Simulation summary

## methylated amorphous SiO2 (a model of SiOCH), with 2.8 Si-CH3 and 1.4 OH per nm², reaction O-H* + HfCp(OMe)3 → O-Hf(OMe)3* + CpH (HfCp(OMe)3 = (cyclopentadienyl)trimethoxohafnium), 1.45 nm² cell
optB88-vdW//r2SCAN+rVV10 results
remark: r2SCAN+rVV10 missed its lab check on barriers; one patch of a glass that a learned potential made; the slab may have a lower form
activation barrier (from the adsorbed state): 0.89 eV
transition-state energy (relative to the separated reactants): -0.35 eV

## MgSiO3 in the amorphous state, reaction Si-O + NH3 → Si-NH2 + H-O of one molecule with one Si-O bond, for the bond that gave the lowest TS in the search
r2SCAN on r2SCAN+rVV10 geometries results
remark: barely checked against measurements; a learned potential made the glass; probably about 0.2 eV too low, to judge by coupled cluster on molecules; the search is unsure in glasses with a metal; the attacked bond doesn't fully break; a higher saddle may lie on the way; includes the molecule's move from another atom, where it may react more easily
activation barrier (from the molecule's lowest state beside the bond): 1.48 eV

## bare Co(0001), reaction Mo(C6H6)2 → C12H11Mo* + H* (by C-H scission), 0.84 nm² cell
r2SCAN+rVV10 results
remark: this method missed its lab check on barriers; a higher saddle may lie on the way; crowded by its periodic images; the adsorbed molecule has a nearly broken bond
activation barrier (from the adsorbed state): 0.68 eV

## OH-terminated amorphous TiO2 (4.1 OH nm⁻²), reaction Ru(acac)3 → Ru(acac)2* + acac* (Ru(acac)3 = tris(acetylacetonato)ruthenium), surface cell area 1.46 nm²
rev-vdW-DF2//r2SCAN+rVV10 results
remark: r2SCAN+rVV10 missed its lab check on barriers; a lower, reacted state exists; one patch of a glass that a learned potential made
activation barrier (from the adsorbed state): 1.47 eV

## H-terminated Si(111) (one H per surface Si atom), etch step (*Si)GeI3 → *SiI + GeI2(g) (GeI2 leaving), cell area 1.15 nm²
RPBE//r2SCAN+rVV10 results
remark: r2SCAN+rVV10 missed its lab check on barriers
activation barrier: 0.82 eV

## H-precovered Si(001)-(2×1), reaction site excepted, with one Ga atom in the subsurface directly under the site, reaction SiH2Cl2(g) → SiH2Cl* + Cl* (dissociative adsorption) at the two atoms of one dimer (bare Si and bare Si), 2.36 nm² supercell
r2SCAN+rVV10 results
remark: this method missed its lab check on barriers
activation barrier (from the adsorbed state): 0.42 eV
transition-state energy (relative to the separated reactants): 0.03 eV
reverse barrier: 1.71 eV
overall barrier (largest rise from any state to a later one): 0.42 eV

## H:Si(001)-2×1, reaction SnCl2(g) + H* → SnHCl2* (insertion in a surface bond) at a surface Ge atom next to Si, cell area 2.36 nm²
r2SCAN+rVV10 results
remark: not checked against measurements
activation barrier (from the adsorbed state): 1.44 eV
transition-state energy (relative to the separated reactants): 0.76 eV
reverse barrier: 1.46 eV
overall barrier (largest rise from any state to a later one): 1.44 eV

## Ge(100)-2×1 with both atoms of every dimer capped by a single H, reaction Ge-H* + AlMe2(OiPr) → Ge-AlMe(OiPr)* + CH4 (ligand exchange on a hydrogen-ended surface), 1.28 nm² supercell
rev-vdW-DF2//r2SCAN+rVV10 results
remark: not checked against measurements
activation barrier (from the adsorbed state): 0.89 eV
transition-state energy (relative to the separated reactants): 0.35 eV
reverse barrier (from the adsorbed products): 1.55 eV
overall barrier (largest rise from any state to a later one, desorption included): 0.89 eV

## OH-terminated amorphous Al2O3 (7.2 OH nm⁻²), reaction triazole → C2H2N3* + H* (by N-H scission; triazole = 1,2,4-triazole), surface cell area 1.11 nm²
optB88-vdW//r2SCAN+rVV10 results
remark: r2SCAN+rVV10 missed its lab check on barriers; includes a surface proton's move; one patch of a glass that a learned potential made; other bonds change too; the slab has a lower form
activation barrier (from the adsorbed state): 0.85 eV

## bare Ge(001)-2×1 surface, reaction AsH3(g) → AsH2* + H* (dissociative adsorption; AsH2 goes to the Ga atom and H to the Ge atom) at the two atoms of one dimer (bare Ge and bare Ga), 2.56 nm² supercell
rev-vdW-DF2//r2SCAN+rVV10 results
remark: r2SCAN+rVV10 missed its lab check on barriers; a higher saddle may lie on the way; the adsorbed state is at another site
activation barrier (from the adsorbed state): 0.70 eV

## F-terminated m-HfO2(-111) (18.3 F nm⁻²), ligand transfer F* + SiCl2(CH3)2 → Cl* + SiFCl(CH3)2, which hands Cl to a top Hf atom (originally bonded to 5 F and 3 O), 1.31 nm² supercell
rev-vdW-DF2//r2SCAN+rVV10 results
remark: r2SCAN+rVV10 missed its lab check on barriers; a lower path may exist; the starting site has a lower form; the surface is metastable, as it has a lower form
activation barrier (from the adsorbed state): 1.37 eV
transition-state energy (relative to the separated reactants): 0.93 eV
reverse barrier (from an intermediate): 0.59 eV

## GaN(0001):H, reaction AlCl3(g) + H* → AlCl2* + HCl(g) (exchange with a surface group; the molecule's Cl atom bonds to the surface group's H atom, and the rest of the molecule stays on the surface) at a surface Ga atom, H-covered to 0.75 monolayer, 1.05 nm² periodic surface cell
RPBE//r2SCAN+rVV10 results
remark: not checked against measurements
activation barrier (from an intermediate): 1.23 eV
transition-state energy (relative to the separated reactants): 0.62 eV
reverse barrier (from an intermediate): 0.70 eV
overall barrier (largest rise from any state to a later one, desorption included): 1.23 eV

## model native oxide of Mo: a-MoO3, 4.1 OH nm⁻², reaction OH* + Hacac → acac* + H2O (Hacac = acetylacetone (enol)), surface cell area 1.46 nm²
optB88-vdW//r2SCAN+rVV10 results
remark: r2SCAN+rVV10 missed its lab check on barriers; a structure isn't fully relaxed; one patch of a glass that a learned potential made
activation barrier (from the adsorbed state): 0.48 eV

## clean w-ZnO(10-10), ligand transfer O* + MoF6 → O-MoF5* + F*, which hands F to a top Zn atom (originally bonded to 3 O), 1.34 nm² supercell
RPBE//r2SCAN+rVV10 results
remark: not checked against measurements; a higher saddle may lie on the way; the saddle may be that of another motion
activation barrier (from the adsorbed state): 0.06 eV
transition-state energy (relative to the separated reactants): -0.59 eV
reverse barrier: 0.21 eV

## Ru(0001) with an ordered (2×2) adlayer of hcp-site O at θ = 1/4, reaction N2H4 → NHNH2* + H* (dissociative adsorption), 1.01 nm² supercell
RPBE//r2SCAN+rVV10 results
remark: r2SCAN+rVV10 missed its lab check on barriers
activation barrier (from the adsorbed state): 0.61 eV
transition-state energy (relative to the separated reactants): -0.24 eV
reverse barrier: 0.06 eV

## hydroxylated tetragonal SrTiO3(001), SrO-ended, with 3.3 OH that bridge two Sr and 3.3 lattice OH per nm², etch step *Sr + *OH + HF(g) + NH3(g) → *Sr-F + H2O(g) + NH3(g) (HF turning OH into H2O, with NH3 as the proton's relay, with its F going to Sr), 1.21 nm² cell
rev-vdW-DF2//r2SCAN+rVV10 results
remark: not checked against measurements; a barrierless path may exist; a higher saddle may lie on the way; the saddle covers only a later part of the step; the saddle may be that of another motion; the surface is metastable, as it has a lower form
activation barrier (from the start of the path): 0.03 eV
transition-state energy (relative to the separated reactants): -1.54 eV
overall barrier (largest rise from any state to a later one, desorption included): 1.16 eV

## (0001) surface of wurtzite CoO bearing 5.7 bridging OH groups per square nanometre, representing cobalt native oxide, reaction C6H6N* + H2O → aniline + OH* at a full inhibitor layer of aniline (bound by aniline + OH* → C6H6N* + H2O; 3.6 per nm²), surface cell area 1.40 nm²
r2SCAN+rVV10 results
remark: this method missed its lab check on layers' densities and losses; includes a rearrangement of the surface
activation barrier (from the adsorbed state): 0.30 eV

## clean W(110), reaction MoF6 → MoF4* + F* + F* (in which further bonds part too), surface cell area 1.13 nm²
r2SCAN+rVV10 results
remark: this method missed its lab check on barriers; a higher saddle may lie on the way; a structure isn't fully relaxed; other bonds change too; the saddle may be that of another motion
activation barrier (from the adsorbed state): 0.24 eV
transition-state energy (relative to the separated reactants): -3.24 eV

## Si46N32C26H28 model of a-SiCN:H at 21 at% H, reaction Si-C + H2O → Si-OH + H-C of one molecule with one Si-C bond, one bond selected for low E_TS, r = 1.92 Å, θ(Si–C–X) = 84°/111°/113°, nearest neighbors of attacked Si: 2 N and 2 C, of leaving C: 1 H and 3 Si
r2SCAN on r2SCAN+rVV10 geometries results
remark: barely checked against measurements; the glass is a bond-switching model; other bonds change too; this glass's gap and easiest reactions may be those of defects; probably about 0.2 eV too low, to judge by coupled cluster on molecules; the highest of 2 saddles; a higher saddle may lie on the way
activation barrier (from the molecule's lowest state beside the bond): 0.49 eV

## AlN(11-20) surface without adsorbates, reaction Be (adatom) + Al (top layer) → Be (top layer) + Al (adatom) (an adatom's exchange into the top layer), 1.07 nm² supercell
RPBE//r2SCAN+rVV10 results
remark: not checked against measurements
activation barrier: 1.04 eV
reverse barrier: 1.69 eV

## hydroxylated (001) surface of monoclinic ZrO2, bearing 7.5 bridging OH groups per square nanometre, reaction O-Hf(NEtMe)3* + H2O → O-Hf(NEtMe)2(OH)* + HNEtMe (co-reactant's ligand exchange; following O-H* + Hf(NEtMe)4 → O-Hf(NEtMe)3* + HNEtMe; the grafted Hf is bonded to two O and one OH of the surface), 1.07 nm² supercell
RPBE//r2SCAN+rVV10 results
remark: r2SCAN+rVV10 missed its lab check on barriers; a higher saddle may lie on the way; the barrier may be largely the molecule's release from another site
activation barrier (from the adsorbed state): 0.72 eV
transition-state energy (relative to the separated reactants): 0.48 eV
reverse barrier (from the adsorbed products): 1.13 eV

## clean GaN(10-10), reaction Ge (adatom) + Ga (top layer) → Ge (top layer) + Ga (adatom) (an adatom's exchange into the top layer), 1.32 nm² cell
HSE06-D3(BJ)//r2SCAN+rVV10 results
remark: not checked against measurements
activation barrier: 1.39 eV
reverse barrier: 1.90 eV

## hydrogenated amorphous silicon (a-Si:H) containing 10% hydrogen (H12Si108 supercell), reaction Si-Si + H2 → Si-H + H-Si of one molecule with one Si-Si bond, one site selected for a low TS, d(Si–Si) = 2.34 Å, neighbors: 4 Si (attacked atom), 4 Si (leaving atom), angles to the bond at the leaving atom = 93°, 104°, 139°
r2SCAN on r2SCAN+rVV10 geometries results
remark: barely checked against measurements; a learned potential made the glass; other bonds change too; probably about 0.2 eV too low, to judge by coupled cluster on molecules; the highest of 3 saddles
activation barrier (from the molecule's lowest state beside the bond): 0.63 eV

## amorphous InGaZnO4 with a surface OH concentration of 6.9 per nm², reaction O-H* + MoO2Cl2 → O-MoO2Cl* + HCl (first ligand exchange), 1.16 nm² supercell
r2SCAN+rVV10 results
remark: this method missed its lab check on barriers; one patch of a glass that a learned potential made
activation barrier (from the adsorbed state): 0.75 eV
transition-state energy (relative to the separated reactants): -1.10 eV
reverse barrier (from the adsorbed products): 0.24 eV
overall barrier (largest rise from any state to a later one, desorption included): 0.85 eV

## bare Mo(110), reaction MoCl5 → MoCl4* + Cl* at a full inhibitor layer of imidazole (bound by imidazole → C3H3N2* + ½ H2; 5.9 per nm²), 1.54 nm² cell
r2SCAN+rVV10 results
remark: not checked against measurements; the adsorbed precursor is ionized, so this holds only at about one per cell
activation barrier (from the adsorbed state): 1.74 eV

## a-Si3N4 with 4.3 NH2/nm² and 4.3 NH/nm², reaction HCOOH → O2CH* + H* (by O-H scission, opening one of the surface's Si-N bonds), surface cell area 1.16 nm²
HSE06-D3(BJ)//r2SCAN+rVV10 results
remark: r2SCAN+rVV10 missed its lab check on barriers; its edge-sharing tetrahedra may be unusually reactive; one patch of a glass that a learned potential made; the saddle may be that of another motion; the slab has a lower form
activation barrier (from the adsorbed state): 0.43 eV
transition-state energy (relative to the separated reactants): -0.60 eV
largest barrier from a minimum on the path itself: 0.41 eV

## H-passivated Si0.75Ge0.25(001)-2×1, except at the reaction site, pseudomorphic to Si with −1.0% in-plane strain, reaction Ge2H6(g) → GeH3* + GeH3* (dissociative adsorption; GeH3 goes to the Ge atom and GeH3 to the Si atom) at the two atoms of one dimer (bare Si and bare Ge), 2.36 nm² supercell
rev-vdW-DF2//r2SCAN+rVV10 results
remark: r2SCAN+rVV10 missed its lab check on barriers; one random arrangement of the alloy
activation barrier (from the adsorbed state): 0.79 eV
transition-state energy (relative to the separated reactants): 0.23 eV
overall barrier (largest rise from any state to a later one): 0.79 eV

## bare TiN(100), reaction Ru(tmm)(CO)3 → Ru(tmm)(CO)2* + CO* (Ru(tmm)(CO)3 = tricarbonyl(trimethylenemethane)ruthenium) at a full inhibitor layer of hexanethiol (bound by HexSH → C6H13S* + ½ H2; 5.6 per nm²), less one molecule per cell,, 1.78 nm² cell
r2SCAN+rVV10 results
remark: not checked against measurements; a higher saddle may lie on the way; from a constrained structure, not a true saddle; its electronic state is in doubt
activation barrier (from the adsorbed state): 2.29 eV

## clean AlN(0001) surface with aluminum adatoms in a (2×2) arrangement, reaction C3H8(g) → CH(CH3)2* + H* (dissociative adsorption; CH(CH3)2 goes to the Al rest atom and H to the Al adatom) at an adatom and the nearest rest atom (bare Al and bare Al), 1.00 nm² supercell
ωB97M-V//r2SCAN+rVV10 results
remark: r2SCAN+rVV10 missed its lab check on barriers
activation barrier (from the adsorbed state): 1.22 eV
transition-state energy (relative to the separated reactants): 0.89 eV
reverse barrier: 1.70 eV
overall barrier (largest rise from any state to a later one): 1.22 eV

## bare Ge(001)-2×1 surface, reaction N (adatom) + Ge (top layer) → N (top layer) + Ge (adatom) (an adatom's exchange into the top layer), 2.56 nm² supercell
RPBE//r2SCAN+rVV10 results
remark: not checked against measurements; its electronic state is in doubt
activation barrier (from an intermediate): 0.25 eV
reverse barrier (from an intermediate): 0.37 eV
overall barrier (largest rise from any state to a later one): 0.32 eV

## clean Al(111), reaction Ru(dmbd)(CO)3 → Ru(dmbd)(CO)2* + CO* (dissociative adsorption; dmbd = 2,3-dimethylbutadiene), 1.10 nm² supercell
rev-vdW-DF2//r2SCAN+rVV10 results
remark: r2SCAN+rVV10 missed its lab check on barriers; a higher saddle may lie on the way
activation barrier (from the adsorbed state): 0.50 eV
transition-state energy (relative to the separated reactants): 0.06 eV
reverse barrier: 0.55 eV
overall barrier (largest rise from any state to a later one): 0.50 eV